Within r²SCAN, a threefold-coordinated Ge atom with one dangling bond and three O neighbours, near the interface between GeO2 and Ge(001) (3.7 Å into the amorphous GeO2 from interface 2, total charge 0, reaction: Ge-H + HF → Ge-F + H2) (remark: one path at one site in one model; not checked against measurements) is found to have an energy barrier from the initial state to the transition state of 1.82 eV, a barrier height for the reverse reaction of 1.73 eV and an energy of reaction (final minus initial state) of 0.09 eV.
SiMe3F adsorbed on a free monolayer of MoS2 (molecularly adsorbed at 0.72 per nm²) was studied in HSE06-D3//r²SCAN+rVV10 (remark: not checked against measurements), where its adsorption energy (negative if bound) equals -0.49 eV.
H2 adsorbed on Mo(110) with an F precoverage of 7.1 nm⁻² (surface cell area 1.12 nm²) was studied in RPBE//rev-vdW-DF2 (remark: the same calculation in rev-vdW-DF2 missed its lab check on clean surfaces; the layer rearranges into a higher form than its reference, and a lower one may exist; it may split as it lands), where its change in E_ads with respect to the pristine surface (positive = less strongly bound) equals 0.35 eV.
Within PBE0-D3(BJ)//ωB97X-D3(BJ), the gas-phase dissociative ionization e⁻ + ZnMe(hfac) → ZnMe + hfac⁺ (rearranged) + 2 e⁻ (hfac: hexafluoroacetylacetonato) (remark: not checked against measurements) is found to have a thermochemical threshold Eth(0 K) of 14.41 eV.
The (O_As–Vac_Ga) defect complex in GaAs (charge -1, spin 1/2, about Cs symmetry, nucleus: As with 4 Ga at 2.45 to 2.47 Å, 4.16 Å from the atom with the most spin, mean of 2 alike, the higher in isotropic coupling's size of 2 such) was studied in HSE06, where its N↑ − N↓ in the atom's Voronoi cell equals 0.025 electrons, its s-orbital spin population in the atom's PAW sphere equals 0.001 electrons and its net p-electron spin within the atom's projector augmented-wave sphere equals 0.015 electrons.
Within HSE06, L10 MgIn (remark: not checked against measurements) is found to have an AFS (sum of spin-up and spin-down) of 38.5 Å⁻², a Fermi velocity averaged over the Fermi surface of 16.4 ×10⁵ m/s and a DOS at EF of 0.343 states/(eV atom).
Migration of the Hf interstitial in ZnO (path: the lowest for long-range travel within one plane, charge +4) was studied in r²SCAN (remark: not checked against measurements), where its lowest principal value of the elastic dipole difference, saddle point minus orientation-averaged ground state (positive = expansive) equals -5.9 eV, its middle eigenvalue of ΔP = P_saddle − ⟨P_ground state⟩, with ⟨ ⟩ the average over orientations (positive for lattice expansion) equals -1.3 eV and its largest principal value of the saddle-point elastic dipole tensor relative to the orientationally averaged ground-state dipole tensor (positive for lattice expansion) equals 5.7 eV.
Within ωB97M-V//ωB97X-D3(BJ), removal of one neutral hydrogen atom from AlH2(AsH3)⁺ in vacuum to leave AlH(AsH3)⁺ (remark: not checked against measurements) is found to have a ΔE of dissociation at 0 K of 3.46 eV.
Within ωB97M-V//r²SCAN+rVV10, the etch step (*Si)2Si(OH)2 + HF(g) → (*Si)SiF(OH)2 + *SiH (HF breaking the Si-Si back bond; once the site has reacted with 1 H2O) on silicon (100)-(2×1) with a single hydrogen on each dimer atom (1.18 nm² surface cell) (remark: r2SCAN+rVV10 missed its lab check on barriers) is found to have an activation energy from the adsorbed state of 1.65 eV, an energy of the TS referenced to the separated reactants of 1.23 eV and an energy barrier for the back reaction of 2.60 eV.
A Zn atom (bonded to 4 O; 3.98 Å from the defect) at an O vacancy (charge 0; the missing O was bonded to 1 In and 3 Zn; nearest metals In at 1.9 Å, Zn at 2.0 Å, Zn at 2.5 Å, Zn at 2.6 Å and Zn at 3.3 Å) in amorphous indium zinc oxide with an atomic In:Zn ratio of 1:2 was studied in LAK on r²SCAN geometries (remark: such values missed their lab check; a learned potential made the glass; the structure isn't a minimum in HSE06; includes a lasting rearrangement of the glass), where its ⁶⁷Zn NMR quadrupolar coupling parameter C_Q equals 22.9 MHz.
layered hexagonal (held flat) GaN with Sc on 25% of the cation sites (clamped to the wurtzite phase's (0001) plane at +3% biaxial strain, one quasi-random Ga36Sc12N48 cell) was studied in r²SCAN+rVV10, where its volume per cation site equals 22.86 Å3, its axial ratio c/a equals 1.385 and its mean biaxial stress (tension positive) equals -5.7 GPa.
An O atom (in O2; bonded to O) of reacted O3 (split into O2 (on Si) and H2NO (with NH2 from the slab, with no bond to the surface)) on NH2- and NH-covered beta-phase Si3N4(0001) (6.0 and 6.0 per nm², respectively) (surface coverage 0.67 nm⁻²) was studied in HSE06 ΔSCF on r²SCAN+rVV10 geometries (remark: not checked against measurements; other products may be lower; less sure, as electrons probably drifted into a level that the hole pulls down), where its core-level O 1s binding-energy shift (relative to O bonded to 2 O in gaseous O3) equals -11.73 eV.
Within r²SCAN+rVV10, TiO2 in the anatase structure ((101) film, 0% epitaxial strain, I41/amd structure) (remark: not checked against measurements) is found to have a strain energy relative to the unstrained cell of 0.0 meV per formula unit and a ½(σ11 + σ22) in the film plane (positive when tensile) of 0.0 GPa.
Within LAK on r²SCAN geometries, a Ga atom (bonded to 5 O at 1.80 to 2.07 Å) in amorphous In-Ga oxide (In:Ga = 2:1) (defect-free, quenched sample 1) (remark: such values missed their lab check; a learned potential made the glass) is found to have a ⁷¹Ga quadrupole coupling constant (C_Q) of -16.3 MHz.
Within transition-state theory with Eckart tunneling on CCSD(T)//ωB97X-D3(BJ), the gas-phase oxidative addition Ir(EtCp) + CH4 → IrH(EtCp)(CH3) (remark: the same calculation in ωB97M-V missed its lab check on rates; needs a change of spin, so may be far slower; overstated, as the saddle lies below the reactants; may be far slower at low pressure; strong spin-orbit coupling is left out; its basis overbinds saddles with such heavy atoms, so the barrier is probably too low) is found to have a log10 of the high-pressure-limit rate constant (cm³ molecule⁻¹ s⁻¹) for the singlet pathway at 100 °C of -9.2, a log10 of the high-pressure-limit rate constant (cm³ molecule⁻¹ s⁻¹) for the singlet pathway at 200 °C of -9.2, a log10 of the high-pressure-limit rate constant (cm³ molecule⁻¹ s⁻¹) for the singlet pathway at 300 °C of -9.2 and a log10 of the high-pressure-limit rate constant (cm³ molecule⁻¹ s⁻¹) for the singlet pathway at 400 °C of -9.2.
atomic O adsorbed on Si-terminated CoSi2(111) was studied in rev-vdW-DF2, where its d_min(O–Si), adsorbate O to surface Si equals 1.62 Å and its d_min(O–Co), adsorbate O to surface Co equals 1.96 Å.